## Au2(SeO3)2(SeO4) in Cmc21, orthorhombic
r²SCAN+rVV10 and r²SCAN results
hole polaron mass: 6.8 m_e

## strontium metagermanate in P-1, triclinic, Al_Ge, 2i site at (0.24, 0.2, 0.86), under the growth conditions most favorable for the defect
r²SCAN with HSE06 band edges results
formation energy with Fermi level at valence band top (charge 0): 2.04 eV
formation energy with Fermi level at valence band top (charge -1): 3.54 eV